Computed values

Pd$_2$CuSn in #123
functional: vdW-DF3-opt1
DOS near E$_F$ (about ±0.2 eV): 0.401 states/eV per atom
Fermi velocity averaged over the Fermi surface: 6.809 10⁵ m/s

BiI$_2$ in #12
functional: rev-vdW-DF2
D$_{calc}$: 6.234 g/cm3
average nearest-neighbour interatomic distance: 3.108 Å
lattice constant a: 14.90 Å
b-axis length: 4.366 Å
cell parameter along the c axis: 10.42 Å
interaxial angle β in the conventional cell: 133.3 °